r²SCAN+rVV10 predicts that LuCuF2Cl2 (P4mm) has a formation enthalpy of -2.5 eV atom⁻¹. r2SCAN predicts that 4H-GeC (+2% biaxial strain in the (0001) plane, other dimensions held) has an average nearest-neighbor distance of 1.993 angstrom, a shortest bond length from C to its first coordination sphere of 1.987 angstrom and a distance from C to its farthest first-shell neighbor of 2.010 angstrom.